Computed values

NiRu2W (space group P4/mmm, tetragonal)
functional: HSE06 hybrid DFT
N(E) within ~0.4 eV of EF: 0.386 states/eV per atom

FeMn4RuTi6 (space group I4/mmm, tetragonal)
functional: PBEsol+SOC
N(E) within ~0.4 eV of EF: 0.892 states/eV per atom
largest on-site spin moment: 0.724 μB
highest atom-resolved orbital moment mL in absolute value: 0.012 μB